| formula | symmetry | system | functional | remark | E_f [eV] |
|---|---|---|---|---|---|
| CrKRbCsF6 | F-43m, No. 216 | neutral Cs antisite on the Rb site, 40-atom cell, chemical potentials of the pure elements | r²SCAN | - | -0.15 |
| ZnCd4MgSe6 | Cm, No. 8 | neutral Cd vacancy defect (site 4 of 4), 36-atom cell, chemical potentials of the pure elements | PBEsol | doubtful | 3.28 |
| TiO2 | Pnma | neutral O vacancy (3-fold site), 24-atom cell, O-rich | PBE | - | 5.05 |
| SnZnTi4N2 | P-6m2, No. 187 | neutral Zn antisite on the Sn site, 32-atom cell, chemical potentials of the pure elements | MACE-MPA-0 (machine-learned potential) | - | -0.05 |
| Mg3ZnO4 | R-3m | neutral Zn vacancy, 32-atom cell, from the pure elements | LDA | - | 5.68 |
| CaSr2F6 | P-3m1, No. 164 | neutral Ca vacancy defect, 36-atom cell, chemical potentials of the pure elements | PET-OMat-S (machine-learned potential) | - | 12.97 |
| SnZrHfSe6 | P3m1, No. 156 | neutral Sn vacancy defect, 36-atom cell, chemical potentials of the pure elements | r2SCAN+D3(BJ) | - | 4.91 |
| α-lithium nitride | - | neutral Li vacancy defect (2-fold site), supercell of 32 atoms, under nitrogen-rich conditions | SevenNet-0+D3(BJ) (machine-learned potential) | - | 1.81 |